First-principles data

| crystal | symmetry | system | theory | remark | E$_{surf}$ [J/m2] | experimental value |
|---|---|---|---|---|---|---|
| Ru-Ni-Cu compound Ru$_2$Ni$_2$Cu | C2/m, no. 12 | (001) surface, 10.8 Å thick layer | DFT-PBEsol | - | 3.52 | - |
| GaBP2 | P3m1 | (11-20) surface, 7.0 Å film | PBE+D4 | doubtful: it includes the strain energy of another functional's geometry | 0.79 | - |
| beta-nickel hydride | - | (110) surface, 9.1 Å thick layer | PET-OMat-S (machine-learned potential) | - | 1.50 | - |
| TiSnS$_4$ (titanium tin sulfide) | Imma, no. 74 | (110) surface, 10.2 Å thick layer | DFT (r2SCAN) | doubtful: it includes the strain energy of another functional's geometry | 0.34 | - |
| MoSi2-type Ti$_2$Pd | I4/mmm, no. 139 | (100) surface, 7.7 Å thick layer | DFT-PBEsol | - | 2.39 | - |
| CuAl2-type diiron boride | - | (101) surface, 8.0 Å thick layer | r2SCAN+rVV10 | doubtful: it includes the strain energy of another functional's geometry | 2.95 | - |
| Ge5C | Imm2 | (100) surface, 7.6 Å film | RPBE | doubtful: it includes the strain energy of another functional's geometry | 0.75 | - |
| vanadium | Im$\bar{3}$m, no. 229 | (110) surface, 16.7 Å thick layer | DFT (r2SCAN) | doubtful: it includes the strain energy of another functional's geometry | 2.64 | V (bcc, Im-3m): mean surface energy 2.5 J/m² |
| PbFCl-type SrFBr | - | (100) surface, 4.2 Å thick layer | PET-OMat-S (machine-learned potential) | - | 0.17 | - |
| WCrN$_2$ (tungsten chromium nitride) | I4mm, no. 107 | (110) surface, 3.9 Å thick layer | DFT (LDA) | doubtful: it includes the strain energy of another functional's geometry | 1.86 | - |
| Co-Cu compound CoCu | Pmmn, no. 59 | (001) surface, 20.1 Å thick layer | PET-OMat-S (machine-learned potential) | - | 1.80 | - |
| V-Fe-Co compound VFe$_2$Co | P4/mmm, no. 123 | (110) surface, 4.0 Å thick layer | DFT-PBEsol | doubtful | 2.61 | - |
| PdNiGeSi | Pmm2, no. 25 | (110) surface, 9.4 Å thick layer | DFT-PBEsol | doubtful: it includes the strain energy of another functional's geometry | 0.90 | - |
| RhCo | P-6m2 | (11-20) surface, 6.5 Å film | DFT-PBEsol | - | 2.75 | - |
| hexagonal niobium disilicide | - | (0001) surface, 4.4 Å thick layer | DFT (r2SCAN) | doubtful: it includes the strain energy of another functional's geometry | 2.22 | - |
| Pt$_2$SeTe$_3$ | Cm, no. 8 | (010) surface, 6.0 Å thick layer | MACE-MPA-0 (machine-learned potential) | - | 0.63 | - |
| TaCsTe3 | #194 | (10-10) facet, 6.9 Å film | PET-OMat-S (machine-learned potential) | - | 0.04 | - |
| Co-Cu compound Co$_3$Cu$_2$ | Immm, no. 71 | (001) surface, 6.3 Å thick layer | MEAM (force field) | - | 1.55 | - |
| tetragonal germanium dioxide | - | (110) surface, 6.3 Å thick layer | DFT-PBE | doubtful: it includes the strain energy of another functional's geometry | 0.60 | - |
| CdHgS$_2$ (cadmium mercury sulfide) | Pmn2$_1$, no. 31 | (100) surface, 6.2 Å thick layer | RPBE | doubtful: it includes the strain energy of another functional's geometry | 0.13 | - |
| Al$_2$CS | R3m, no. 160 | (11$\bar{2}$0) surface, 5.2 Å thick layer | PET-OMAD-S (machine-learned potential) | - | 1.37 | - |
| Cd2SSe | R3m | (11-20) surface, 4.3 Å film | DFT-PBE | - | 0.23 | - |
| Sn$_3$Se$_2$Te | P$\bar{3}$m1, no. 164 | (11$\bar{2}$0) surface, 6.5 Å thick layer | PET-OMAD-S (machine-learned potential) | - | 0.55 | - |
| cobalt monophosphide | Pnma, no. 62 | (001) surface, 5.5 Å thick layer | revPBE | doubtful: it includes the strain energy of another functional's geometry | 1.41 | - |